{"compound": "Cl diffusion into the Ni/Si-terminated NiSi(111) surface", "system": "axes b < a < c, 1.3 Cl atoms/nm², from its most stable site on the surface to that 2.15 to 4.3 Å deep", "method": "rev-vdW-DF2 + harmonic transition-state theory", "remark": "not checked against measurements; a whole plane shifted sideways, so it may depend on the slab's size; rough, as the saddle is mainly a motion of other atoms; the saddle leads to a state with a displaced host atom", "decimal logarithm of the rate constant k in reciprocal seconds at 200 °C": -61.4, "decimal logarithm of the rate constant k in reciprocal seconds at 300 °C": -48.6, "decimal logarithm of the rate constant k in reciprocal seconds at 400 °C": -39.6}
{"compound": "B diffusion into the Co/Si-terminated CoSi₂(110) surface", "system": "1.2 B atoms/nm², from its most stable site up to 2.15 Å deep to that 2.15 to 4.3 Å deep", "method": "r2SCAN+rVV10 + harmonic transition-state theory on rescaled rev-vdW-DF2 geometries and vibrations", "remark": "not checked against measurements; a host atom moved far off its site; a lower route may have been missed; the saddle leads to a state with a displaced host atom", "decimal logarithm of the rate constant k in reciprocal seconds at 200 °C": -5.6, "decimal logarithm of the rate constant k in reciprocal seconds at 300 °C": -2.4, "decimal logarithm of the rate constant k in reciprocal seconds at 400 °C": -0.1}
{"compound": "Si₄O₅N₂ in non-crystalline form", "system": "reaction Si-O + HBr → Si-Br + H-O of one molecule with one Si-O bond, at one 1.61 Å bond picked as typical, with the attacked Si bonded to 3 O and 1 N, and the leaving O to 2 Si at an angle of 149° to the bond", "method": "transition-state theory on r2SCAN+rVV10", "remark": "not checked against measurements; a learned potential made the glass; may be several orders of magnitude too high; the attacked bond doesn't fully break; no tunnelling or back reaction", "base-10 logarithm of the unimolecular rate constant in s⁻¹ for reaction of the pre-reactive complex at 25 °C": 0.4, "log10(r/s⁻¹) for the per-bond rate r at 25 °C and an equilibrium gas pressure of 1 bar": -33.9}
{"compound": "organosilicate glass (SiCOH) with 25% of the bridging O atoms replaced by CH₂ (Si₃₂C₁₆O₄₈H₃₂ supercell)", "system": "reaction Si-C + CH3OH → Si-OCH3 + H-C of one molecule with one Si-C bond, at one 1.86 Å bond picked for a low transition state, with the attacked Si bonded to 3 O and 1 C, and the leaving C to 2 H and 2 Si at angles of 110°, 110° and 112° to the bond", "method": "transition-state theory on r2SCAN+rVV10", "remark": "not checked against measurements; the glass is a bond-switching model; may be several orders of magnitude too high; no tunnelling or back reaction", "base-10 logarithm of the unimolecular rate constant in s⁻¹ for reaction of the pre-reactive complex at 25 °C": -15.0, "log10(r/s⁻¹) for the per-bond rate r at 25 °C and an equilibrium gas pressure of 1 bar": -15.8}
{"compound": "p-OSG (SiCOH) with 2 CH3 per 3 Si (cell composition Si₂₇C₁₈O₄₅H₅₄)", "system": "reaction Si-CH3 + HBr → Si-Br + CH4 of one molecule with one Si-CH3 bond, at one 1.84 Å bond picked for a low product, with the attacked Si bonded to 3 O and 1 C, and the leaving C to 3 H and 1 Si at angles of 110°, 111° and 111° to the bond", "method": "transition-state theory on r2SCAN+rVV10", "remark": "not checked against measurements; the glass is a bond-switching model; may be several orders of magnitude too high; no tunnelling or back reaction", "base-10 logarithm of the unimolecular rate constant in s⁻¹ for reaction of the pre-reactive complex at 25 °C": -17.4, "log10(r/s⁻¹) for the per-bond rate r at 25 °C and an equilibrium gas pressure of 1 bar": -20.7}
{"compound": "inward transport of atomic sulfur at the Al₃Ti (110) facet terminated by aluminum", "system": "1.4 S atoms/nm², from its most stable site on the surface to that 2.15 to 5 Å deep", "method": "RPBE + harmonic transition-state theory on rescaled rev-vdW-DF2 geometries and vibrations", "remark": "not checked against measurements; the saddle leads to a state with a displaced host atom", "decimal logarithm of the rate constant k in reciprocal seconds at 200 °C": -38.7, "decimal logarithm of the rate constant k in reciprocal seconds at 300 °C": -29.8, "decimal logarithm of the rate constant k in reciprocal seconds at 400 °C": -23.5}
{"compound": "inward diffusion of F at the N-terminated ε-TaN(101̄1) surface", "system": "the most weakly bound atom of an adsorbed layer of 4.8 F atoms/nm² (4 per cell), with the others left on the surface, from its most stable site on the surface to that up to 2.15 Å deep", "method": "r2SCAN+rVV10 + harmonic transition-state theory on rescaled rev-vdW-DF2 geometries and vibrations", "remark": "not checked against measurements; the saddle leads to a state with a displaced host atom", "decimal logarithm of the rate constant k in reciprocal seconds at 200 °C": -37.0, "decimal logarithm of the rate constant k in reciprocal seconds at 300 °C": -28.2, "decimal logarithm of the rate constant k in reciprocal seconds at 400 °C": -22.1}
{"compound": "Hf₂Si₂O₅N₂ in non-crystalline form", "system": "reaction Hf-N + H2 → Hf-H + H-N of one molecule with one Hf-N bond, at one 2.41 Å bond picked as typical, with the attacked Hf bonded to 5 O and 3 N, and the leaving N to 2 Si and 2 Hf at angles of 90°, 97° and 129° to the bond", "method": "transition-state theory on r2SCAN+rVV10", "remark": "not checked against measurements; a learned potential made the glass; other bonds change too; may be several orders of magnitude too high; the search is unsure in glasses with a metal; rough, as the saddle's unstable mode wasn't resolved; the attacked bond doesn't fully break; the product is barely a minimum; no tunnelling or back reaction", "base-10 logarithm of the unimolecular rate constant in s⁻¹ for reaction of the pre-reactive complex at 25 °C": -20.2, "log10(r/s⁻¹) for the per-bond rate r at 25 °C and an equilibrium gas pressure of 1 bar": -35.9}
{"compound": "HfAl₂O₅ in non-crystalline form", "system": "reaction Al-O + H2 → Al-H + H-O of one molecule with one Al-O bond, at one 1.66 Å bond picked for a low transition state, with the attacked Al bonded to 4 O, and the leaving O to 2 Al at an angle of 139° to the bond", "method": "transition-state theory on r2SCAN+rVV10", "remark": "not checked against measurements; a learned potential made the glass; other bonds change too; the search is unsure in glasses with a metal; the attacked bond doesn't fully break; no tunnelling or back reaction", "base-10 logarithm of the unimolecular rate constant in s⁻¹ for reaction of the pre-reactive complex at 400 °C": 6.2, "log10(r/s⁻¹) for the per-bond rate r at 400 °C and an equilibrium gas pressure of 1 bar": -4.8, "base-10 logarithm of the unimolecular rate constant in s⁻¹ for reaction of the pre-reactive complex at 900 °C": 8.7, "log10(r/s⁻¹) for the per-bond rate r at 900 °C and an equilibrium gas pressure of 1 bar": -0.2}
{"compound": "amorphous SiBCN with 8% H (modelled as Si28B24N54C8H10)", "system": "reaction B-N + CH3OH → B-OCH3 + H-N of one molecule with one B-N bond, at one 1.51 Å bond picked as typical, with the attacked B bonded to 2 N and 1 C, and the leaving N to 1 B and 2 Si at angles of 124° and 140° to the bond", "method": "transition-state theory on r2SCAN+rVV10", "remark": "not checked against measurements; the glass is a bond-switching model; this glass's gap and easiest reactions may be those of defects; may be several orders of magnitude too high; the attacked bond doesn't fully break; no tunnelling or back reaction", "base-10 logarithm of the unimolecular rate constant in s⁻¹ for reaction of the pre-reactive complex at 25 °C": -33.1, "log10(r/s⁻¹) for the per-bond rate r at 25 °C and an equilibrium gas pressure of 1 bar": -33.1}
{"compound": "outward O diffusion at Pd(111)", "system": "the most weakly bound atom of an adsorbed layer of 10.1 O atoms/nm² (6 per cell), with the others left on the surface, from its most stable site up to 2.15 Å deep to that on the surface", "method": "RPBE + harmonic transition-state theory on rescaled rev-vdW-DF2 geometries and vibrations", "remark": "not checked against measurements; a host atom moved far off its site; metastable, as a structure with a displaced host atom lies lower; the highest saddle may be that of a move along the surface; rough, as the saddle is mainly a motion of other atoms; the saddle leads to a state with another adatom moved", "decimal logarithm of the rate constant k in reciprocal seconds at 200 °C": 6.7, "decimal logarithm of the rate constant k in reciprocal seconds at 300 °C": 7.9, "decimal logarithm of the rate constant k in reciprocal seconds at 400 °C": 8.7}
{"compound": "outward O diffusion at RuAl(110) (Al/Ru termination)", "system": "1.3 O atoms/nm², from its most stable site up to 2.15 Å deep to that on the surface", "method": "rev-vdW-DF2 + harmonic transition-state theory", "remark": "not checked against measurements; almost no barrier, so only a formal rate", "decimal logarithm of the rate constant k in reciprocal seconds at 200 °C": 12.9, "decimal logarithm of the rate constant k in reciprocal seconds at 300 °C": 12.9, "decimal logarithm of the rate constant k in reciprocal seconds at 400 °C": 12.9}